{"compound": "beta-silicon nitride", "space_group": "P6_3/m, No. 176", "method": "r²SCAN", "∂Pa/∂T at constant strain at 300 K [MPa/K]": 0.77, "thermal pressure slope ∂Pth/∂T along b at 300 K [MPa/K]": 0.77, "temperature derivative of thermal pressure in the c direction at 300 K [MPa/K]": 1.0}
{"compound": "chalcopyrite zinc tin arsenide", "space_group": "I-42d, No. 122", "method": "r2SCAN+rVV10", "∂Pa/∂T at constant strain at 300 K [MPa/K]": 1.3, "thermal pressure slope ∂Pth/∂T along b at 300 K [MPa/K]": 1.3, "temperature derivative of thermal pressure in the c direction at 300 K [MPa/K]": 1.2}
{"compound": "ordered In0.5Ga0.5N", "space_group": "I-42d, No. 122", "method": "r²SCAN", "∂Pa/∂T at constant strain at 300 K [MPa/K]": 1.9, "thermal pressure slope ∂Pth/∂T along b at 300 K [MPa/K]": 1.9, "temperature derivative of thermal pressure in the c direction at 300 K [MPa/K]": 1.9}
{"compound": "β-SeO2", "space_group": "Pmc21", "method": "r2SCAN+rVV10", "∂Pa/∂T at constant strain at 300 K [MPa/K]": 2.8, "thermal pressure slope ∂Pth/∂T along b at 300 K [MPa/K]": 2.0, "temperature derivative of thermal pressure in the c direction at 300 K [MPa/K]": 2.1}
{"compound": "Cu1 Sb2 Y1", "space_group": "P4/nmm, No. 129", "method": "r²SCAN", "∂Pa/∂T at constant strain at 300 K [MPa/K]": 4.5, "thermal pressure slope ∂Pth/∂T along b at 300 K [MPa/K]": 4.5, "temperature derivative of thermal pressure in the c direction at 300 K [MPa/K]": 2.9}
{"compound": "C1 Si1 Ta3", "space_group": "Cmcm, No. 63", "method": "r²SCAN", "∂Pa/∂T at constant strain at 300 K [MPa/K]": 3.6, "thermal pressure slope ∂Pth/∂T along b at 300 K [MPa/K]": 4.2, "temperature derivative of thermal pressure in the c direction at 300 K [MPa/K]": 4.9}
{"compound": "La5 Sn3", "space_group": "P6_3/mcm, No. 193", "method": "r²SCAN", "∂Pa/∂T at constant strain at 300 K [MPa/K]": 1.3, "thermal pressure slope ∂Pth/∂T along b at 300 K [MPa/K]": 1.3, "temperature derivative of thermal pressure in the c direction at 300 K [MPa/K]": 1.5}
{"compound": "ordered Ga0.5Al0.5Sb", "space_group": "P-4m2, No. 115", "method": "r2SCAN+rVV10", "∂Pa/∂T at constant strain at 300 K [MPa/K]": 0.90, "thermal pressure slope ∂Pth/∂T along b at 300 K [MPa/K]": 0.90, "temperature derivative of thermal pressure in the c direction at 300 K [MPa/K]": 0.91}
{"compound": "HfS2", "space_group": "R-3m", "method": "r2SCAN+rVV10", "∂Pa/∂T at constant strain at 300 K [MPa/K]": 1.6, "thermal pressure slope ∂Pth/∂T along b at 300 K [MPa/K]": 1.6, "temperature derivative of thermal pressure in the c direction at 300 K [MPa/K]": 0.53}
{"compound": "Ru7IrO16", "space_group": "Immm", "method": "r²SCAN", "∂Pa/∂T at constant strain at 300 K [MPa/K]": 3.5, "thermal pressure slope ∂Pth/∂T along b at 300 K [MPa/K]": 3.5, "temperature derivative of thermal pressure in the c direction at 300 K [MPa/K]": 2.3}
{"compound": "B2 Mn5 Si1", "space_group": "I4/mcm, No. 140", "method": "r²SCAN", "∂Pa/∂T at constant strain at 300 K [MPa/K]": 5.0, "thermal pressure slope ∂Pth/∂T along b at 300 K [MPa/K]": 5.0, "temperature derivative of thermal pressure in the c direction at 300 K [MPa/K]": 4.6}
{"compound": "HfNi2Si2", "space_group": "I4/mmm", "method": "r²SCAN", "∂Pa/∂T at constant strain at 300 K [MPa/K]": 5.3, "thermal pressure slope ∂Pth/∂T along b at 300 K [MPa/K]": 5.3, "temperature derivative of thermal pressure in the c direction at 300 K [MPa/K]": 4.2}
{"compound": "inverse spinel zinc orthostannate", "space_group": "Imma, No. 74", "method": "r²SCAN", "∂Pa/∂T at constant strain at 300 K [MPa/K]": 3.2, "thermal pressure slope ∂Pth/∂T along b at 300 K [MPa/K]": 3.6, "temperature derivative of thermal pressure in the c direction at 300 K [MPa/K]": 3.5}
{"compound": "L10 FePd", "space_group": "P4/mmm", "method": "r²SCAN", "∂Pa/∂T at constant strain at 300 K [MPa/K]": 8.5, "thermal pressure slope ∂Pth/∂T along b at 300 K [MPa/K]": 8.5, "temperature derivative of thermal pressure in the c direction at 300 K [MPa/K]": 4.9}
{"compound": "Mn1 P1 Zr1", "space_group": "Pnma, No. 62", "method": "r²SCAN", "∂Pa/∂T at constant strain at 300 K [MPa/K]": 4.8, "thermal pressure slope ∂Pth/∂T along b at 300 K [MPa/K]": 4.9, "temperature derivative of thermal pressure in the c direction at 300 K [MPa/K]": 4.5}
{"compound": "Ta3AlC2 MAX phase", "method": "r²SCAN", "∂Pa/∂T at constant strain at 300 K [MPa/K]": 4.3, "thermal pressure slope ∂Pth/∂T along b at 300 K [MPa/K]": 4.3, "temperature derivative of thermal pressure in the c direction at 300 K [MPa/K]": 3.4}
{"compound": "O4 W1 Zr1", "space_group": "I4_1/amd, No. 141", "method": "r2SCAN+U", "∂Pa/∂T at constant strain at 300 K [MPa/K]": 6.4, "thermal pressure slope ∂Pth/∂T along b at 300 K [MPa/K]": 6.4, "temperature derivative of thermal pressure in the c direction at 300 K [MPa/K]": 6.3}
{"compound": "niobium phosphide", "space_group": "I4_1md, No. 109", "method": "r²SCAN", "∂Pa/∂T at constant strain at 300 K [MPa/K]": 3.3, "thermal pressure slope ∂Pth/∂T along b at 300 K [MPa/K]": 3.3, "temperature derivative of thermal pressure in the c direction at 300 K [MPa/K]": 3.0}
{"compound": "yttrium heptatantalate", "space_group": "P-6c2, No. 188", "method": "r²SCAN", "∂Pa/∂T at constant strain at 300 K [MPa/K]": 4.3, "thermal pressure slope ∂Pth/∂T along b at 300 K [MPa/K]": 4.3, "temperature derivative of thermal pressure in the c direction at 300 K [MPa/K]": 1.9}
{"compound": "epsilon-tantalum nitride", "space_group": "P-62m, No. 189", "method": "r²SCAN", "∂Pa/∂T at constant strain at 300 K [MPa/K]": 3.5, "thermal pressure slope ∂Pth/∂T along b at 300 K [MPa/K]": 3.5, "temperature derivative of thermal pressure in the c direction at 300 K [MPa/K]": 4.9}
{"compound": "ε1-Cu3Ge", "space_group": "Pmmn", "method": "r²SCAN", "∂Pa/∂T at constant strain at 300 K [MPa/K]": 7.8, "thermal pressure slope ∂Pth/∂T along b at 300 K [MPa/K]": 8.0, "temperature derivative of thermal pressure in the c direction at 300 K [MPa/K]": 8.0}
{"compound": "rutile tin dioxide", "method": "r²SCAN", "∂Pa/∂T at constant strain at 300 K [MPa/K]": 1.9, "thermal pressure slope ∂Pth/∂T along b at 300 K [MPa/K]": 1.9, "temperature derivative of thermal pressure in the c direction at 300 K [MPa/K]": 2.6}
{"compound": "MgB9N", "space_group": "R-3m", "method": "r²SCAN", "∂Pa/∂T at constant strain at 300 K [MPa/K]": 2.6, "thermal pressure slope ∂Pth/∂T along b at 300 K [MPa/K]": 2.6, "temperature derivative of thermal pressure in the c direction at 300 K [MPa/K]": 2.9}
{"compound": "Ba1 O9 Si4", "space_group": "P-6c2, No. 188", "method": "r²SCAN", "∂Pa/∂T at constant strain at 300 K [MPa/K]": 1.5, "thermal pressure slope ∂Pth/∂T along b at 300 K [MPa/K]": 1.5, "temperature derivative of thermal pressure in the c direction at 300 K [MPa/K]": 0.53}